Calculations on a (110)-oriented Li$_2$CaBr$_4$ surface (C2/m, #12) (film 4.0 angstroms in thickness) with PET-MAD-S 1.6 (machine-learned potential) yield a surface energy σ of 0.23 J/m2.
With PBEsol, we obtain for the (110) surface of CaScAuTe3 (P21/m) (10.9 Å film) a surface energy σ of 0.51 J/m2.
With HSE06, we obtain for a (10$\bar{1}$1)-oriented SrMg$_2$As$_2$ surface (P$\bar{3}$m1, #164) (film 6.8 angstroms in thickness) a surface energy σ of 0.52 J/m2.
With CHGNet 0.3.0 (machine-learned potential), we obtain for a (100)-oriented Ti$_2$VO$_6$ surface (Pnnm, #58) (film 9.3 angstroms in thickness) a surface energy σ of 0.52 J/m2.
With PBEsol, we obtain for a (100)-oriented LaRuGe surface (P4/nmm, #129) (film 12.9 angstroms in thickness) a surface energy σ of 1.31 J/m2.
With BEEF-vdW, we obtain for a (100)-oriented Mo$_2$Ge$_3$ surface (C2/m, #12) (film 11.1 angstroms in thickness) (remark: doubtful: it includes the strain energy of another functional's geometry) a surface energy σ of 1.12 J/m2.
Calculations on a (0001)-oriented Ti$_6$Sn$_2$O surface (P$\bar{3}$m1, #164) (film 9.4 angstroms in thickness) with PBEsol yield a surface energy σ of 1.99 J/m2.
Calculations on a (10$\bar{1}$1)-oriented hexagonal close-packed Ru surface (film 4.1 angstroms in thickness) with PBEsol yield a surface energy σ of 3.17 J/m2.
With PBEsol, we obtain for a (101)-oriented LaCr$_2$P$_2$ surface (I4/mmm, #139) (film 3.6 angstroms in thickness) a surface energy σ of 1.74 J/m2.
Calculations on a (10$\bar{1}$0)-oriented Y$_3$PtIn$_5$ surface (P$\bar{6}$2m, #189) (film 12.8 angstroms in thickness) with PET-OMat-S (machine-learned potential) yield a surface energy σ of 0.87 J/m2.
With r2SCAN, we obtain for the (110) surface of Hf2MoRu (P4/mmm) (9.1 Å film) a surface energy σ of 2.48 J/m2.
Calculations on a (100)-oriented HfFe$_4$Ge$_2$ surface (P4$_2$/mnm, #136) (film 3.5 angstroms in thickness) with r2SCAN yield a surface energy σ of 1.85 J/m2.
With LDA, we obtain for a (010)-oriented CaYCuTe$_3$ surface (P2$_1$/m, #11) (film 8.4 angstroms in thickness) (remark: doubtful: it includes the strain energy of another functional's geometry) a surface energy σ of 0.70 J/m2.
Calculations on a (100)-oriented SnHg$_3$S$_4$ surface (I$\bar{4}$2m, #121) (film 6.0 angstroms in thickness) with PET-OMat-S (machine-learned potential) yield a surface energy σ of 0.11 J/m2.
With r2SCAN+D3(BJ), we obtain for a (010)-oriented La$_3$ScO$_6$ surface (Amm2, #38) (film 14.0 angstroms in thickness) (remark: doubtful: the cell's symmetry or starting geometry may have kept it from a lower structure) a surface energy σ of 1.76 J/m2.
With HSE06, we obtain for a (110)-oriented Pd$_2$GeSi surface (P4mm, #99) (film 14.5 angstroms in thickness) (remark: doubtful: it includes the strain energy of another functional's geometry) a surface energy σ of 0.72 J/m2.
Calculations on the (010) surface of Hf5Zn (Cmmm) (12.9 Å film) with r2SCAN+SOC (remark: doubtful: it includes the strain energy of another functional's geometry) yield a surface energy σ of 2.14 J/m2.
Calculations on a (11$\bar{2}$0)-oriented CaYRh$_4$Sn$_2$ surface (P$\bar{6}$m2, #187) (film 8.9 angstroms in thickness) with HSE06 (remark: doubtful: it includes the strain energy of another functional's geometry) yield a surface energy σ of 1.31 J/m2.
Calculations on a (100)-oriented Sc$_2$Mn$_2$CSi$_2$ surface (I4/mmm, #139) (film 3.8 angstroms in thickness) with HSE06 (remark: doubtful: it includes the strain energy of another functional's geometry) yield a surface energy σ of 1.48 J/m2.
With PBEsol, we obtain for the (10-10) surface of CoMoAs2 (P63/mmc) (8.9 Å film) a surface energy σ of 1.81 J/m2.
With PBEsol, we obtain for a (0001)-oriented Fe$_3$Al surface (P6$_3$/mmc, #194) (film 10.3 angstroms in thickness) a surface energy σ of 2.35 J/m2.
With PET-OMAD-S (machine-learned potential), we obtain for a (010)-oriented Sr$_2$Ag$_2$Ge surface (C2/c, #15) (film 8.9 angstroms in thickness) a surface energy σ of 0.65 J/m2.
With HSEsol, we obtain for the (10-11) surface of PtCu6 (R-3) (12.9 Å film) (remark: doubtful: it includes the strain energy of another functional's geometry) a surface energy σ of 1.76 J/m2.
With r2SCAN, we obtain for a (010)-oriented Ta$_2$Co$_3$Cu$_3$ surface (Cm, #8) (film 9.0 angstroms in thickness) (remark: doubtful: it includes the strain energy of another functional's geometry) a surface energy σ of 2.73 J/m2.
With HSE06, we obtain for the (001) surface of RuRh2 (I4/mmm) (5.7 Å film) (remark: doubtful: it includes the strain energy of another functional's geometry) a surface energy σ of 2.46 J/m2.
Calculations on a (010)-oriented Mg$_2$ZnO$_3$ surface (Cmmm, #65) (film 6.4 angstroms in thickness) with PBEsol yield a surface energy σ of 0.89 J/m2.
With rMS-RPBEl, we obtain for a (11$\bar{2}$0)-oriented YNiCuZn surface (R3m, #160) (film 6.2 angstroms in thickness) (remark: doubtful: it includes the strain energy of another functional's geometry) a surface energy σ of 1.35 J/m2.
With PET-OMat-S (machine-learned potential), we obtain for a (100)-oriented CaPtCuGa$_2$ surface (P4/nmm, #129) (film 6.4 angstroms in thickness) a surface energy σ of 0.91 J/m2.
Calculations on a (101)-oriented V$_5$W$_4$Ru surface (P4/mmm, #123) (film 8.9 angstroms in thickness) with r2SCAN yield a surface energy σ of 3.60 J/m2.
Calculations on a (110)-oriented Ti$_2$WRh surface (P4/mmm, #123) (film 4.4 angstroms in thickness) with HSE03 (remark: doubtful: it includes the strain energy of another functional's geometry) yield a surface energy σ of 2.54 J/m2.
With HSE06, we obtain for a (11$\bar{2}$0)-oriented Ti$_3$WRu$_4$ surface (R$\bar{3}$m, #166) (film 8.6 angstroms in thickness) (remark: doubtful: it includes the strain energy of another functional's geometry) a surface energy σ of 2.51 J/m2.
Calculations on a (0001)-oriented ScTi$_3$In$_3$ surface (P6$_3$/m, #176) (film 7.0 angstroms in thickness) with HSE06 (remark: doubtful: it includes the strain energy of another functional's geometry) yield a surface energy σ of 1.31 J/m2.